Calculated properties

Crystal	Symmetry	System	Functional	Result
ordered MnTe0.75Se0.25	R-3m	ε_[0001] = +1.5%, uniaxial	DFT-PBEsol	lattice constant a 7.854 Å; lattice constant c 9.789 Å; density 6.491 g/cm³; mean distance to the nearest neighbour 2.793 Å; shortest distance from Te to its first shell of neighbours 2.793 Å; longest distance from Te to its first shell of neighbours 2.793 Å
BaSr2Ti3O9 (barium strontium titanium oxide)	P-3m1	ε_biax = -1% in the (11-20) plane	DFT-HSE06	theoretical smallest direct gap 3.533 eV